Relaxed structures from a DFT study of Ti on Mg's site in Mg3CdTe4 (P-43m)

They can include metastable forms and reference structures, such as a clean host or a free molecule. Learned potentials proposed many of the starting structures, and made any amorphous part.

A periodic cell (Cd6Mg17Te24Ti, charge +2), relaxed in r2SCAN+rVV10 with forces of up to 0.13 eV/Å left:
48
Lattice="6.4584 -6.4584 6.4584 6.4584 -6.4584 -6.4584 6.4584 12.9167 0" pbc="T T T"
Te 7.991 -4.771 -4.756
Te 11.311 -1.659 -4.808
Te 8.086 1.651 -4.781
Te 11.295 4.802 -4.782
Mg 9.736 0.016 -3.289
Mg 9.648 6.439 -3.287
Mg 9.712 -6.494 -3.175
Ti 6.458 -3.229 -3.224
Mg 12.934 3.168 -3.229
Te 4.925 -4.764 -1.695
Te 7.998 -1.699 -1.696
Te 11.297 -4.845 -1.635
Te 14.574 -1.648 -1.63
Te 11.282 1.599 -1.635
Te 4.806 1.662 -1.635
Te 14.572 4.79 -1.632
Te 8.106 4.851 -1.636
Cd 13.034 -6.395 -0.049
Mg 9.735 -3.275 0.017
Mg 3.188 -3.188 0.017
Mg 16.151 -3.234 0.01
Cd 12.942 -0.013 -0.016
Cd 6.38 0.069 0.048
Mg 9.689 3.222 -0.04
Mg 16.131 3.159 -0.005
Mg 3.253 3.294 -0.005
Cd 6.449 6.461 -0.016
Cd 12.993 6.375 0.05
Te 8.108 -4.832 1.621
Te 4.81 -1.633 1.63
Te 11.27 -1.622 1.603
Te 8.12 1.609 1.601
Te 11.252 4.839 1.603
Te 8.111 8.076 1.602
Te 11.384 -8.149 1.702
Te 14.529 1.655 1.652
Mg 6.462 -3.232 3.218
Mg 12.905 -3.173 3.23
Mg 9.705 0.001 3.223
Mg 6.51 3.207 3.226
Mg 12.863 3.24 3.224
Mg 9.674 6.454 3.226
Mg 9.661 -6.427 3.282
Te 4.831 -4.818 4.81
Te 8.096 -1.647 4.808
Te 11.268 1.632 4.831
Te 14.537 4.831 4.818
Cd 12.809 6.383 6.407

A periodic cell (Cd6Mg17Te24Ti, atomic moments summing to 1.6 μB), relaxed in r2SCAN+rVV10:
48
Lattice="6.4584 -6.4584 6.4584 6.4584 -6.4584 -6.4584 6.4584 12.9167 0" pbc="T T T"
Te 8.11 -4.836 -4.834
Te 11.294 -1.634 -4.829
Te 8.091 1.634 -4.824
Te 11.29 4.819 -4.826
Mg 9.697 -6.47 -3.223
Ti 6.462 -3.231 -3.229
Mg 9.7 0.005 -3.241
Mg 6.457 3.228 -3.229
Mg 12.919 3.219 -3.232
Mg 9.684 6.447 -3.24
Te 11.285 -4.825 -1.634
Te 8.112 -1.628 -1.628
Te 14.558 -1.642 -1.637
Te 4.824 1.632 -1.634
Te 11.285 1.628 -1.633
Te 8.098 4.819 -1.638
Te 14.552 4.816 -1.637
Te 11.27 8.081 -1.627
Cd 12.92 -6.457 -0.006
Mg 9.697 -3.238 0.01
Mg 16.15 -3.233 0.002
Cd 6.462 -0.001 -0.003
Cd 12.923 -0.009 -0.007
Mg 3.239 3.235 -0.006
Mg 9.688 3.224 -0.003
Mg 16.142 3.219 -0.005
Cd 12.917 6.448 -0.004
Cd 6.466 6.457 -0.01
Mg 9.681 9.689 0.008
Te 11.27 -8.084 1.626
Te 8.089 -4.829 1.63
Te 4.828 -1.636 1.631
Te 11.287 -1.634 1.633
Te 8.093 1.632 1.631
Te 14.548 1.628 1.632
Te 11.28 4.821 1.628
Te 8.095 8.083 1.634
Mg 9.678 -6.453 3.234
Mg 6.461 -3.23 3.227
Mg 9.689 -0.001 3.223
Mg 6.462 3.226 3.227
Mg 12.912 3.225 3.224
Mg 9.692 6.454 3.229
Te 4.829 -4.826 4.822
Te 8.097 -1.634 4.82
Te 11.281 1.629 4.823
Te 14.55 4.816 4.821
Cd 12.922 6.451 6.451

A periodic cell (Cd6Mg17Te24Ti, charge -2, atomic moments summing to 1.6 μB), relaxed in r2SCAN+rVV10:
48
Lattice="6.4584 -6.4584 6.4584 6.4584 -6.4584 -6.4584 6.4584 12.9167 0" pbc="T T T"
Cd 6.469 -6.387 -6.407
Cd 7.478 -1.114 -5.352
Te 8.18 -4.865 -4.815
Te 11.249 4.88 -4.841
Ti 6.55 -2.983 -3.442
Mg 9.52 -0.051 -3.363
Mg 12.861 3.237 -3.273
Mg 9.687 6.55 -3.251
Mg 12.818 -3.294 -3.177
Mg 9.783 -6.383 -3.14
Te 4.883 -4.693 -1.757
Te 14.545 -1.599 -1.718
Te 11.226 1.6 -1.722
Te 14.501 4.836 -1.711
Te 8.106 4.889 -1.663
Te 11.269 -11.24 -1.636
Te 4.822 1.669 -1.608
Te 11.457 -4.972 -1.503
Te 8.157 -1.634 -1.524
Cd 6.446 -6.387 -0.097
Mg 9.788 -3.344 -0.062
Mg 3.252 -3.172 -0.08
Cd 12.859 -0.026 -0.075
Mg 9.692 3.241 -0.068
Mg 16.122 -3.17 -0.036
Cd 6.488 0.006 0.01
Mg 16.045 3.246 -0.029
Mg 3.161 3.327 -0.002
Cd 6.468 6.5 -0.016
Te 11.001 -8.026 1.585
Te 8.046 -4.796 1.603
Te 14.522 -4.666 1.577
Te 4.784 -1.6 1.614
Te 11.278 -1.638 1.602
Te 14.459 1.62 1.59
Te 8.094 1.714 1.609
Te 4.888 4.853 1.618
Te 11.269 4.88 1.562
Te 8.113 8.16 1.588
Mg 6.445 -3.176 3.19
Mg 12.91 -3.205 3.225
Mg 9.679 0.022 3.155
Mg 12.89 3.281 3.185
Mg 9.692 6.511 3.195
Mg 9.628 -6.387 3.252
Te 8.095 -1.592 4.689
Te 11.271 1.67 4.79
Te 14.479 4.868 4.827

A periodic cell (Cd6Mg17Te24Ti, charge -4, atomic moments summing to 1.6 μB), relaxed in r2SCAN+rVV10:
48
Lattice="6.4584 -6.4584 6.4584 6.4584 -6.4584 -6.4584 6.4584 12.9167 0" pbc="T T T"
Te 11.298 4.771 -4.99
Te 8.096 -4.944 -4.781
Te 11.197 -1.547 -4.721
Mg 9.84 -6.595 -3.265
Ti 6.477 -3.238 -3.248
Mg 12.886 -3.199 -3.207
Mg 6.5 3.019 -3.054
Mg 12.892 3.419 -3.057
Mg 9.502 0.14 -3.048
Mg 9.901 6.3 -3.05
Te 11.241 -4.786 -1.629
Te 4.772 -4.615 -1.616
Te 8.177 -1.857 -1.611
Te 14.513 -1.565 -1.636
Te 11.405 1.569 -1.554
Te 7.992 4.871 -1.559
Te 8.153 11.216 -1.635
Te 8.314 -8.081 -1.54
Te 4.621 1.592 -1.549
Cd 7.589 1.092 -1.09
Cd 11.803 5.348 -1.096
Mg 16.155 -3.245 -0.17
Cd 12.877 -6.46 -0.103
Mg 9.691 3.215 0.004
Mg 9.754 -9.714 0.097
Mg 3.191 3.228 0.097
Cd 6.475 6.489 0.149
Mg 9.609 -3.37 0.166
Mg 3.333 -3.114 0.164
Cd 12.925 -0.051 0.152
Te 7.883 -5.008 1.509
Te 14.553 -4.795 1.474
Te 5.054 -1.472 1.512
Te 11.302 -8.001 1.679
Te 11.31 -1.755 1.738
Te 14.66 1.524 1.737
Te 8.09 8.191 1.738
Te 8.113 1.645 1.802
Te 11.281 4.787 1.791
Mg 6.469 -3.241 3.069
Mg 9.552 -6.351 3.188
Mg 12.965 3.176 3.245
Mg 9.678 -0.071 3.267
Mg 9.72 6.501 3.266
Te 4.876 -4.776 4.839
Te 8.065 -1.71 4.841
Te 11.341 1.543 4.818
Cd 6.522 -6.487 6.352

A periodic cell (Cd6Mg17Te24Ti, charge -3, atomic moments summing to 2 μB), relaxed in r2SCAN+rVV10 with forces of up to 0.10 eV/Å left:
48
Lattice="6.4584 -6.4584 6.4584 6.4584 -6.4584 -6.4584 6.4584 12.9167 0" pbc="T T T"
Cd 6.513 -6.379 -6.408
Te 8.18 -4.873 -4.768
Te 11.261 4.886 -4.844
Ti 6.529 -2.961 -3.476
Mg 9.471 -0.103 -3.379
Mg 12.866 3.241 -3.266
Mg 12.823 -3.287 -3.167
Mg 9.717 6.57 -3.235
Mg 9.783 -6.398 -3.131
Te 4.907 -4.632 -1.819
Te 14.541 -1.59 -1.704
Te 11.205 1.589 -1.742
Te 14.499 4.83 -1.703
Te 8.126 4.889 -1.662
Te 11.276 -11.24 -1.63
Te 4.801 1.681 -1.598
Te 11.457 -4.962 -1.5
Te 8.141 -1.674 -1.522
Mg 9.773 -3.34 -0.054
Mg 3.277 -3.192 -0.099
Cd 12.853 -0.006 -0.072
Mg 9.701 3.235 -0.056
Cd 12.826 6.542 -0.123
Mg 16.129 -3.157 -0.028
Cd 6.505 0.003 -0.005
Mg 3.118 3.333 0.032
Mg 16.053 3.26 -0.024
Cd 6.486 6.489 -0.001
Cd 13.94 -7.559 1.076
Te 11.009 -7.972 1.535
Te 8.046 -4.815 1.593
Te 14.526 -4.637 1.59
Te 4.783 -1.605 1.607
Te 11.288 -1.629 1.611
Te 14.468 1.622 1.595
Te 8.097 1.728 1.622
Te 4.897 4.844 1.622
Te 11.255 4.839 1.606
Te 8.127 8.16 1.597
Mg 9.679 0.027 3.15
Mg 9.629 -6.397 3.245
Mg 6.446 -3.192 3.161
Mg 12.905 -3.202 3.243
Mg 12.884 3.256 3.2
Mg 9.701 6.505 3.207
Te 8.093 -1.598 4.654
Te 11.271 1.653 4.813
Te 14.486 4.84 4.816

A periodic cell (Cd6Mg17Te24Ti, charge -1, atomic moments summing to 2 μB), relaxed in r2SCAN+rVV10:
48
Lattice="6.4584 -6.4584 6.4584 6.4584 -6.4584 -6.4584 6.4584 12.9167 0" pbc="T T T"
Te 8.163 -4.862 -4.828
Te 11.291 -1.631 -4.824
Te 8.096 1.625 -4.826
Te 11.281 4.831 -4.827
Ti 6.453 -3.212 -3.345
Mg 9.714 -6.476 -3.218
Mg 9.671 -0.023 -3.208
Mg 6.457 3.213 -3.228
Mg 12.917 3.236 -3.233
Mg 9.714 6.48 -3.205
Te 4.848 -4.788 -1.66
Te 8.096 -1.681 -1.654
Te 11.286 -11.282 -1.63
Te 11.294 -4.812 -1.634
Te 14.555 -1.633 -1.625
Te 4.832 1.621 -1.634
Te 11.28 1.634 -1.638
Te 8.104 4.813 -1.644
Te 14.545 4.824 -1.64
Te 8.084 11.259 -1.632
Cd 12.891 -6.476 0.004
Mg 3.255 -3.246 -0.014
Mg 9.674 -3.229 -0.004
Mg 16.149 -3.232 0.01
Cd 0.039 0.013 0.008
Cd 6.514 -0.032 -0.026
Cd 12.909 -0.004 0.004
Mg 3.245 3.216 -0.005
Mg 9.689 3.224 0.01
Mg 16.128 3.23 -0.01
Cd 6.48 6.45 0.002
Cd 12.868 6.471 -0.025
Te 11.201 -8.049 1.612
Te 8.08 -4.825 1.626
Te 4.837 -1.64 1.625
Te 11.284 -1.639 1.645
Te 14.547 1.624 1.637
Te 8.1 8.09 1.643
Te 8.101 1.647 1.651
Te 11.271 4.802 1.655
Mg 9.658 -6.446 3.243
Mg 6.46 -3.231 3.217
Mg 9.684 -0.002 3.233
Mg 6.464 3.234 3.232
Mg 12.912 3.217 3.231
Mg 9.696 6.456 3.237
Te 8.098 -1.639 4.826
Te 11.286 1.622 4.836

A periodic cell (Cd6Mg17Te24Ti, charge +1, atomic moments summing to 0.9 μB), relaxed in r2SCAN+rVV10 with forces of up to 0.13 eV/Å left:
48
Lattice="6.4584 -6.4584 6.4584 6.4584 -6.4584 -6.4584 6.4584 12.9167 0" pbc="T T T"
Te 8.015 -4.814 -4.804
Te 11.3 -1.647 -4.816
Te 8.09 1.643 -4.796
Te 11.288 4.811 -4.798
Mg 9.707 -0.005 -3.259
Mg 9.676 6.458 -3.257
Mg 9.695 -6.471 -3.2
Ti 6.454 -3.228 -3.226
Mg 12.929 3.192 -3.23
Te 4.902 -4.81 -1.645
Te 11.296 -4.834 -1.64
Te 8.019 -1.656 -1.649
Te 14.572 -1.647 -1.633
Te 11.282 1.606 -1.638
Te 4.807 1.654 -1.629
Te 8.105 4.841 -1.641
Te 14.572 4.798 -1.63
Cd 12.985 -6.424 -0.031
Mg 9.711 -3.257 -0.001
Mg 3.212 -3.207 0
Mg 16.15 -3.235 0.014
Cd 6.411 0.04 0.029
Cd 12.938 -0.012 -0.014
Mg 9.69 3.222 -0.028
Mg 16.148 3.188 0.006
Mg 3.232 3.263 0.008
Cd 12.967 6.404 0.031
Cd 6.453 6.457 -0.014
Te 8.111 -4.833 1.629
Te 4.809 -1.632 1.635
Te 11.275 -1.628 1.608
Te 8.109 1.623 1.614
Te 14.539 1.642 1.644
Te 11.266 4.826 1.616
Te 8.104 8.082 1.608
Te 11.355 -8.103 1.651
Mg 6.463 -3.232 3.22
Mg 12.906 -3.198 3.23
Mg 9.699 0 3.218
Mg 6.492 3.217 3.225
Mg 12.883 3.232 3.225
Mg 9.681 6.455 3.221
Mg 9.68 -6.449 3.26
Te 4.826 -4.822 4.811
Te 8.101 -1.64 4.81
Te 11.272 1.631 4.829
Te 14.542 4.822 4.816
Cd 12.857 6.414 6.427

A periodic cell (Cd6Mg17Te24Ti, charge -1, atomic moments summing to 2.1 μB), relaxed in r2SCAN+rVV10:
48
Lattice="6.4584 -6.4584 6.4584 6.4584 -6.4584 -6.4584 6.4584 12.9167 0" pbc="T T T"
Cd 6.46 -6.414 -6.419
Te 8.15 -4.792 -4.863
Te 11.227 4.855 -4.856
Te 11.279 -1.614 -4.843
Te 8.118 1.693 -4.835
Ti 6.483 -3.025 -3.413
Mg 12.896 3.275 -3.287
Mg 9.772 -6.322 -3.172
Mg 12.794 -3.291 -3.175
Mg 9.713 0.072 -3.238
Mg 9.695 6.53 -3.239
Te 8.058 -8.028 -1.726
Te 4.879 -4.721 -1.722
Te 14.52 -1.621 -1.698
Te 4.891 1.603 -1.653
Te 8.094 4.862 -1.673
Te 8.175 -1.607 -1.645
Te 11.326 1.677 -1.628
Te 11.461 -4.98 -1.484
Cd 6.453 -6.397 -0.058
Mg 9.776 -3.311 -0.109
Mg 3.249 -3.183 -0.058
Mg 16.121 -3.21 -0.065
Mg 3.275 3.226 -0.08
Mg 16.034 3.224 -0.106
Cd 6.534 -0.043 0.01
Cd 12.9 -0.034 -0.004
Mg 9.674 3.255 -0.029
Cd 6.459 6.468 -0.012
Cd 13.631 -7.374 0.914
Te 10.965 -8.067 1.604
Te 8.048 -4.743 1.593
Te 4.787 -1.582 1.619
Te 11.242 -1.634 1.616
Te 14.504 1.638 1.607
Te 8.078 1.695 1.628
Te 11.269 4.879 1.585
Te 8.099 8.137 1.587
Mg 9.595 -6.349 3.244
Mg 6.415 -3.176 3.209
Mg 12.906 -3.213 3.194
Mg 9.671 0.041 3.201
Mg 12.902 3.282 3.186
Mg 9.667 6.488 3.201
Te 4.811 -4.812 4.808
Te 8.119 -1.638 4.77
Te 11.294 1.659 4.792
Te 14.501 4.868 4.823

A periodic cell (Cd12Mg35Te48Ti, charge +2), relaxed in r2SCAN+rVV10 with forces of up to 0.10 eV/Å left:
96
Lattice="6.4584 12.9167 6.4584 6.4584 6.4584 -12.9167 -6.4584 12.9167 -6.4584" pbc="T T T"
Te 1.52 21.083 -17.658
Mg 3.264 19.345 -16.09
Te 1.627 17.725 -14.562
Te 4.814 14.542 -14.545
Te 4.798 27.444 -14.54
Mg 3.237 16.148 -12.897
Mg 3.263 22.547 -12.884
Cd 0.085 19.314 -12.842
Te 1.648 14.533 -11.275
Te 8.09 14.571 -11.254
Te -1.645 17.745 -11.289
Te 4.816 17.759 -11.284
Te 1.628 21.027 -11.257
Te 4.811 24.194 -11.296
Te 4.946 11.206 -11.199
Ti 6.459 9.685 -9.681
Mg 0.002 16.142 -9.677
Mg 6.459 16.197 -9.681
Mg 3.235 19.374 -9.662
Mg 6.459 22.604 -9.682
Mg 3.228 25.81 -9.673
Mg 6.457 29.019 -9.686
Mg 3.202 12.944 -9.628
Mg -0.005 22.601 -9.636
Te 4.935 8.172 -8.16
Te 7.973 11.204 -8.164
Te 1.624 11.275 -8.1
Te -1.656 14.547 -8.079
Te 4.827 14.574 -8.107
Te 1.624 17.741 -8.087
Te 8.101 17.763 -8.082
Te 4.819 21.024 -8.088
Te 1.632 24.196 -8.077
Te 8.107 24.201 -8.07
Te 4.818 27.456 -8.091
Mg 9.678 16.15 -6.468
Mg -3.196 16.197 -6.478
Cd 12.825 19.316 -6.524
Cd 6.443 19.384 -6.463
Mg 9.655 22.554 -6.48
Mg 3.226 29.05 -6.466
Mg 3.197 9.746 -6.426
Cd 0.007 12.931 -6.448
Cd 6.37 12.99 -6.389
Mg 3.229 16.169 -6.447
Cd 0.011 19.389 -6.448
Mg 3.216 22.595 -6.445
Cd 6.444 25.824 -6.449
Te 1.647 8.09 -4.843
Te -1.645 11.294 -4.826
Te 4.833 11.266 -4.807
Te 1.656 14.546 -4.829
Te 8.112 14.535 -4.831
Te -1.626 17.728 -4.811
Te 4.838 17.744 -4.82
Te 11.286 17.727 -4.805
Te 1.625 21.013 -4.799
Te 8.086 21.023 -4.81
Te 4.812 24.196 -4.819
Mg -3.199 19.396 -3.28
Mg 9.656 19.353 -3.281
Mg 3.234 6.47 -3.224
Mg 0.007 9.692 -3.232
Mg 3.232 12.924 -3.212
Mg 0.033 16.14 -3.23
Mg 6.469 16.151 -3.234
Mg 3.227 19.368 -3.232
Mg -0.02 22.599 -3.218
Mg 6.426 22.603 -3.227
Mg 3.219 25.83 -3.236
Te 1.63 4.808 -1.642
Te 4.807 8.086 -1.613
Te 1.633 11.28 -1.637
Te -1.627 14.559 -1.644
Te 4.838 14.557 -1.645
Te 1.64 17.734 -1.638
Te 8.116 17.757 -1.638
Te 4.81 21.01 -1.637
Te 1.634 24.204 -1.615
Cd 0.09 6.534 -0.061
Mg 3.235 9.708 0.006
Cd 0.017 12.92 0.009
Cd 6.45 12.918 0.001
Mg 3.234 16.138 -0.012
Cd 0.013 19.363 -0.003
Cd 6.445 19.376 -0.014
Mg 3.228 22.591 0.007
Te 4.824 11.287 1.646
Te 8.098 14.549 1.63
Te 1.634 14.566 1.635
Te 4.823 17.74 1.62
Te 1.642 20.999 1.639
Mg 3.218 12.921 3.214
Mg 6.458 16.146 3.188
Mg 3.231 19.356 3.221
Te 4.824 14.574 4.81

A periodic cell (Cd12Mg35Te48Ti, atomic moments summing to 1.6 μB), relaxed in r2SCAN+rVV10:
96
Lattice="6.4584 12.9167 6.4584 6.4584 6.4584 -12.9167 -6.4584 12.9167 -6.4584" pbc="T T T"
Mg 0 16.147 -16.145
Te 1.633 17.742 -14.549
Cd 0 12.919 -12.918
Mg 3.228 16.147 -12.914
Cd -0.002 19.374 -12.912
Mg 3.234 22.602 -12.911
Te 4.824 11.28 -11.281
Te 1.633 14.553 -11.28
Te -1.638 17.74 -11.278
Te 4.824 17.74 -11.28
Te 1.635 21.011 -11.281
Te 4.826 24.198 -11.281
Mg -0.001 9.688 -9.687
Ti 6.457 9.682 -9.686
Mg -3.227 12.915 -9.689
Mg 3.226 12.919 -9.686
Mg 0 16.147 -9.687
Mg 6.459 16.145 -9.686
Mg 3.228 19.374 -9.686
Mg 6.458 22.603 -9.686
Mg 3.231 25.832 -9.687
Te 4.817 8.092 -8.092
Te 1.636 11.281 -8.094
Te 8.094 11.279 -8.094
Te -1.633 14.551 -8.096
Te 4.822 14.551 -8.094
Te 1.634 17.74 -8.092
Te 8.092 17.739 -8.09
Te 4.821 21.01 -8.093
Te 11.279 21.01 -8.093
Te 1.635 24.199 -8.094
Te 8.092 24.198 -8.095
Te 4.821 27.472 -8.094
Mg 3.228 3.229 -6.456
Cd -0.002 6.459 -6.457
Mg -3.228 9.687 -6.457
Mg 3.223 9.688 -6.452
Cd -6.455 12.916 -6.46
Cd 0.003 12.919 -6.459
Cd 6.46 12.921 -6.456
Mg -3.223 16.147 -6.462
Mg 3.23 16.146 -6.457
Mg 9.688 16.146 -6.455
Cd 0.001 19.378 -6.46
Cd 6.457 19.376 -6.457
Mg 3.229 22.605 -6.458
Mg 9.683 22.603 -6.461
Te 1.634 8.09 -4.819
Te -1.63 11.281 -4.825
Te 4.825 11.28 -4.827
Te -4.818 14.554 -4.82
Te 1.637 14.552 -4.822
Te 8.095 14.553 -4.818
Te -1.634 17.741 -4.825
Te 4.823 17.741 -4.823
Te 11.283 17.743 -4.821
Te 1.637 21.009 -4.823
Te 8.093 21.011 -4.821
Te 4.826 24.198 -4.826
Mg -0.001 3.228 -3.229
Mg -3.228 6.456 -3.228
Mg 3.228 6.457 -3.226
Mg 0.002 9.688 -3.228
Mg 6.459 9.688 -3.23
Mg -3.224 12.91 -3.227
Mg 3.23 12.914 -3.23
Mg 0 16.146 -3.23
Mg 6.455 16.145 -3.228
Mg -3.222 19.377 -3.228
Mg 3.229 19.374 -3.228
Mg 9.68 19.369 -3.229
Mg 0.003 22.604 -3.23
Te 1.632 4.822 -1.633
Te -1.639 8.098 -1.638
Te 4.823 8.095 -1.637
Te 1.637 11.281 -1.633
Te -1.638 14.552 -1.637
Te 4.822 14.55 -1.636
Te 1.633 17.74 -1.634
Te 8.089 17.738 -1.633
Te -1.635 21.015 -1.635
Te 4.823 21.011 -1.636
Te 1.638 24.196 -1.636
Cd 0 6.465 -0.002
Mg 3.231 9.687 0.002
Cd 0.002 12.918 0.002
Cd 6.46 12.918 -0.001
Mg 3.229 16.145 0
Cd 0.002 19.379 0.002
Te 1.639 8.092 1.64
Te 4.827 11.282 1.635
Te 1.638 14.553 1.639
Te 8.095 14.552 1.637
Te 4.822 17.739 1.635
Te 1.639 21.012 1.641
Mg 3.23 12.913 3.231

A periodic cell (Cd12Mg35Te48Ti, charge +1, atomic moments summing to 0.9 μB), relaxed in r2SCAN+rVV10:
96
Lattice="6.4584 12.9167 6.4584 6.4584 6.4584 -12.9167 -6.4584 12.9167 -6.4584" pbc="T T T"
Te 1.588 21.046 -17.705
Mg 3.241 19.355 -16.114
Te 1.631 17.723 -14.55
Te 4.802 27.451 -14.545
Mg 3.238 16.142 -12.902
Cd 0.053 19.341 -12.872
Cd 6.458 19.382 -12.912
Mg 3.244 22.571 -12.892
Te 1.644 14.539 -11.276
Te 8.093 14.569 -11.267
Te -1.633 17.741 -11.284
Te 4.817 17.751 -11.279
Te 1.632 21.015 -11.257
Te 8.086 21.021 -11.282
Te 4.816 24.197 -11.288
Te 4.872 11.243 -11.248
Ti 6.458 9.685 -9.685
Mg 3.22 12.932 -9.654
Mg 0.003 16.137 -9.675
Mg 6.458 16.176 -9.681
Mg 3.234 19.373 -9.664
Mg -0.001 22.605 -9.654
Mg 6.456 22.607 -9.682
Mg 3.229 25.819 -9.676
Mg 6.458 29.035 -9.685
Te 4.869 8.134 -8.122
Te 8.041 11.238 -8.119
Te 1.636 11.277 -8.098
Te -1.649 14.542 -8.084
Te 4.82 14.572 -8.096
Te 1.623 17.742 -8.085
Te 8.095 17.754 -8.083
Te 4.823 21.021 -8.085
Te 1.635 24.2 -8.078
Te 8.099 24.201 -8.081
Te 4.821 27.461 -8.089
Cd 0.01 12.924 -6.454
Mg 9.676 16.144 -6.462
Mg -3.214 16.173 -6.473
Cd 12.86 19.341 -6.499
Cd 6.455 19.386 -6.455
Mg 9.669 22.576 -6.474
Cd 6.452 25.829 -6.451
Mg 3.229 29.055 -6.459
Mg 3.215 9.722 -6.435
Cd 6.401 12.959 -6.416
Mg 3.226 16.165 -6.445
Cd -0.003 19.381 -6.447
Mg 3.222 22.6 -6.446
Te 1.643 8.094 -4.832
Te -1.644 11.294 -4.83
Te 4.825 11.277 -4.803
Te 8.099 14.541 -4.821
Te 1.643 14.551 -4.823
Te -1.64 17.73 -4.813
Te 4.833 17.748 -4.818
Te 11.283 17.726 -4.816
Te 1.628 21.009 -4.809
Te 8.096 21.02 -4.811
Te 4.82 24.197 -4.819
Mg 9.676 19.361 -3.256
Mg 3.235 6.465 -3.228
Mg 0.003 9.697 -3.236
Mg 3.225 12.924 -3.213
Mg 0.013 16.143 -3.227
Mg 6.464 16.156 -3.224
Mg 3.227 19.372 -3.226
Mg -0.018 22.595 -3.225
Mg 6.445 22.605 -3.227
Mg 3.223 25.826 -3.233
Te 1.632 4.816 -1.646
Te -1.637 8.088 -1.636
Te 4.813 8.091 -1.623
Te 1.628 11.283 -1.632
Te -1.642 14.558 -1.643
Te 4.83 14.559 -1.638
Te 1.634 17.738 -1.635
Te 8.109 17.754 -1.629
Te 4.818 21.013 -1.637
Te 1.629 24.197 -1.625
Cd 0.055 6.504 -0.036
Mg 3.234 9.703 0.004
Cd 6.454 12.922 0.002
Mg 3.228 16.143 -0.005
Cd 0.005 19.37 -0.001
Cd 6.452 19.38 -0.004
Mg 3.228 22.595 0.004
Te 4.824 11.287 1.641
Te 8.098 14.551 1.636
Te 4.822 17.741 1.624
Te 1.64 21.003 1.638
Mg 3.235 6.466 3.204
Mg 3.216 12.917 3.217
Mg 6.455 16.146 3.204
Mg 3.23 19.362 3.224
Te 4.817 14.561 4.807

A periodic cell (Cd6Mg17Te24Ti, charge +2), relaxed in HSE06 with forces of up to 0.18 eV/Å left:
48
Lattice="6.4584 -6.4584 6.4584 6.4584 -6.4584 -6.4584 6.4584 12.9167 0" pbc="T T T"
Te 11.311 -1.66 -4.81
Te 8.083 1.649 -4.784
Te 11.297 4.804 -4.785
Te 7.966 -4.742 -4.727
Mg 9.728 0.008 -3.289
Mg 9.656 6.446 -3.289
Mg 9.705 -6.487 -3.174
Ti 6.459 -3.229 -3.227
Mg 12.934 3.171 -3.228
Te 4.952 -4.736 -1.721
Te 7.971 -1.728 -1.723
Te 11.299 -4.846 -1.632
Te 14.572 -1.645 -1.63
Te 11.279 1.596 -1.638
Te 4.804 1.663 -1.628
Te 14.576 4.789 -1.628
Te 8.106 4.851 -1.641
Cd 6.539 -6.535 0.046
Cd 13.033 -6.401 -0.045
Mg 9.726 -3.279 0.011
Mg 3.196 -3.185 0.01
Mg 16.15 -3.234 0.012
Cd 19.268 -0.067 -0.046
Cd 12.939 -0.015 -0.016
Cd 6.379 0.064 0.045
Mg 9.69 3.223 -0.04
Mg 16.139 3.158 0.001
Mg 3.243 3.294 0.002
Cd 6.45 6.461 -0.016
Te 8.111 -4.836 1.628
Te 4.807 -1.629 1.633
Te 11.266 -1.629 1.598
Te 8.115 1.609 1.6
Te 14.529 1.652 1.648
Te 11.261 4.841 1.601
Te 8.114 8.082 1.6
Te 11.409 -8.175 1.729
Mg 6.461 -3.233 3.216
Mg 12.903 -3.177 3.229
Mg 9.704 -0.002 3.222
Mg 6.508 3.209 3.227
Mg 12.867 3.239 3.225
Mg 9.675 6.454 3.224
Mg 9.671 -6.433 3.284
Te 8.079 -8.081 4.821
Te 4.83 -4.817 4.809
Te 8.094 -1.65 4.808
Te 11.269 1.633 4.831

A periodic cell (Cd6Mg17Te24Ti, charge +1, net moment 1 μB), relaxed in HSE06:
48
Lattice="6.4584 -6.4584 6.4584 6.4584 -6.4584 -6.4584 6.4584 12.9167 0" pbc="T T T"
Te 8.023 -4.786 -4.808
Te 11.294 -1.646 -4.815
Te 8.089 1.642 -4.801
Te 11.29 4.811 -4.802
Mg 9.698 -0.007 -3.255
Mg 9.684 6.46 -3.254
Mg 9.686 -6.467 -3.203
Ti 6.456 -3.229 -3.228
Mg 12.928 3.195 -3.229
Te 4.895 -4.782 -1.643
Te 11.291 -4.835 -1.641
Te 8.027 -1.684 -1.647
Te 14.568 -1.642 -1.633
Te 11.281 1.607 -1.639
Te 4.81 1.653 -1.628
Te 8.103 4.84 -1.642
Te 14.57 4.798 -1.631
Cd 6.508 -6.507 0.025
Cd 12.98 -6.427 -0.028
Mg 9.712 -3.26 0.006
Mg 3.21 -3.205 0.007
Mg 16.149 -3.234 0.011
Cd 6.414 0.035 0.024
Cd 12.934 -0.011 -0.012
Mg 9.69 3.223 -0.026
Mg 16.146 3.186 0
Mg 3.233 3.266 0.002
Cd 6.454 6.456 -0.011
Te 11.351 -8.132 1.648
Te 8.109 -4.837 1.634
Te 4.809 -1.627 1.637
Te 11.277 -1.633 1.612
Te 8.103 1.623 1.614
Te 14.544 1.64 1.643
Te 11.274 4.828 1.616
Te 8.103 8.085 1.614
Mg 6.461 -3.232 3.219
Mg 12.907 -3.202 3.229
Mg 9.698 -0.001 3.219
Mg 6.488 3.221 3.226
Mg 12.89 3.229 3.226
Mg 9.683 6.455 3.221
Mg 9.69 -6.452 3.256
Te 4.829 -4.826 4.811
Te 8.096 -1.64 4.81
Te 11.274 1.631 4.828
Te 14.546 4.826 4.816
Cd 12.863 6.419 6.431
